Computed values

We ran rev-vdW-DF2 on CH<sub>3</sub>OH adsorbed on Cl-precovered Mo(110) with 8.9 Cl atoms per nm² (1.12 nm² cell) (remark: this method missed its lab check on clean surfaces) and found that its adsorbate binding energy (negative = attractive) is -0.20 eV.